Computed values

MS2 predicts that W4CuGa in I422, No. 97 has a calculated band gap of 0.00 eV.
BEEF-vdW predicts that InGaSTe in P-3m1, No. 164 (-1% biaxial strain parallel to (0001)) has a calculated band gap of 0.00 eV.
PET-OMAD-S (machine-learned potential) gives InGaSb2 in P3m1 a volume of 31.5 Å³/atom.
DFT (PBEsol) gives MgGa2Ge in P4/mmm, No. 123 a volume of 18.0 Å³/atom.
optB88-vdW gives PbSe2 in I4/mcm a frequency of the lowest Γ-point optical mode (negative values denote imaginary frequencies) of -29.42 cm-1.
DFT (PBEsol) predicts that In3Ga3Sb4As2 in P3m1, No. 156 has a single-crystal elastic constant C44 of 21.26 GPa, a ν_H of 0.277, a hardness (Vickers, empirical estimate) of 3.928 GPa, a longitudinal wave speed c_L in a polycrystal of 3.883 km/s, a transverse sound velocity v_t of the polycrystalline aggregate of 2.158 km/s and a Debye characteristic temperature from elastic data of 231.6 K.
DFT (PBEsol) predicts that Cu3Te2 in R32, No. 155 (in the Pd3Te2 lattice) has a DOS within ~0.2 eV of E_F of 0.775 states/eV per atom, an intraband plasma frequency ω_p (isotropic average) of 3.136 eV, a Drude ħω_p (ab-plane component) of 2.713 eV, a Drude plasma frequency for light polarized along c of 3.845 eV, a (ρλ)_avg over directions of 15.11 10⁻¹⁶ Ω m² and a product of resistivity and electron mean free path in the ab plane of 17.40 10⁻¹⁶ Ω m².
DFT (PBEsol) predicts that Ag2B2Te2SSe in C2, No. 5 (remark: doubtful: the cell and its end members may not have kept one structure) has a formation energy referenced to the C2 phases of Ag2B2S3Se and Ag2B2Te3Se of 2.798 meV/atom.
PET-OMat-S (machine-learned potential) predicts that TiAuIn in P6_3/mmc, No. 194 has a Hill-averaged shear modulus G_H of 40.73 GPa, a Hill-averaged Young's modulus of 107.9 GPa, a single-crystal elastic constant C11 of 185.3 GPa, a single-crystal elastic constant C12 of 105.4 GPa, a single-crystal elastic constant C13 of 46.40 GPa and a single-crystal elastic constant C33 of 169.2 GPa.
DFT-LDA gives Pt4Cd in R-3m, No. 166 a volume of 15.4 Å³/atom.
PBEsol+DMFT predicts that TaRu5Al4 in P4/mmm, No. 123 has a largest lasting magnetic moment of any d shell in the paramagnetic regime of 0.154 μ_B, a maximum equal-time d-shell moment of 1.454 μ_B and a mass enhancement m*/m of 1.189.
DFT-LDA predicts that BaCuSi2 in R-3m, No. 166 has a formation energy per atom of -0.34 eV/atom.